Simulation summary

When V4C2PS(11-20) (space group P-6m2, hexagonal) (film 4.6 angstroms in thickness) is calculated with LDA, the density of states within about 0.2 eV of the Fermi level is 0.708 states/eV per atom. We ran TM on MoAl(001) (space group Fd-3m, cubic) (film 4.6 angstroms in thickness) and found that its density of states within about 0.2 eV of the Fermi level is 0.981 states/eV per atom. When a (100)-oriented film of Ca2Cu2Ga (thickness ≈ 8 Å) is calculated with HISS, the density of states within about 0.2 eV of the Fermi level is 0.287 states/eV per atom. When Pd2Te3(11-20) (space group R-3, rhombohedral) (film 10.6 angstroms in thickness) is calculated with r²SCAN, the density of states within about 0.2 eV of the Fermi level is 0.464 states/eV per atom.